Calculated properties

PET-OMat-S (machine-learned potential) predicts that Au$_3$Ag$_3$Ga [P6$_3$/m, No. 176] has a bulk modulus B of 100 GPa.

rVV10 predicts that the (110) facet of MgZrPd$_2$ [Fm$\bar{3}$m, No. 225] (11.4 Å thick film) has a calculated band-gap energy of 0.00 eV.

PBEsol predicts that the (001) facet of Ag$_2$PO$_4$ [Fddd, No. 70] (14.8 Å thick film) has a surface energy γ of 0.76 J m⁻².

GAM gives a neutral arsenic vacancy (V$_{As}$) (site 3 of 5) in Ga$_5$AlPAs$_5$ [Cm, No. 8] (36-atom host supercell, chemical potentials taken from the elemental phases) (remark: doubtful: it includes the strain energy of another functional's geometry) a formation energy of 2.76 eV.

LDA predicts that the (0001) facet of Ta$_4$Mo [R$\bar{3}$m, No. 166] (14.1 Å thick film) (remark: doubtful: it includes the strain energy of another functional's geometry) has a surface energy γ of 3.51 J m⁻².

r2SCAN predicts that the (110) facet of Co$_2$NiB [I$\bar{4}$, No. 82] (11.8 Å thick film) has a maximum spin magnetic moment on a single atom of 1.827 μB.

r2SCAN+rVV10 gives a neutral Ag vacancy in Co2AuAgSn4 [P2/m] (32-atom cell, from the pure elements) (remark: doubtful: it includes the strain energy of another functional's geometry) a formation energy of 1.05 eV.

r2SCAN gives W substituting for Ta in Ta2Nb4Si5 [C2/c] (1 in 8) a cell parameter a of 9.455 Å, a lattice parameter b of 16.73 Å, a unit cell dimension c of 5.198 Å, a ⟨d⟩ from the doped site to its 8 NNs of 2.603 Å and a per-atom volume change ΔV/V$_0$ of -0.410 %.